{"formula": "Au₃Pd₂Cu₂Al₂", "sg": "P3m1", "case": "under uniaxial strain of -0.75% in the [0001] direction", "xc": "EAM (force field)", "volume [Å³ per atom]": 15.5}
{"formula": "AlGaSb2", "sg": "P3m1", "xc": "GGA-PBEsol", "volume [Å³ per atom]": 29.0}
{"formula": "Mo2PS2", "sg": "R-3m", "xc": "PBE+D3(BJ)", "volume [Å³ per atom]": 15.8}
{"formula": "Sr2RuSnO6", "sg": "P4/mmm", "xc": "GGA-PBE", "remark": "doubtful: the cell isn't fully relaxed", "volume [Å³ per atom]": 13.4}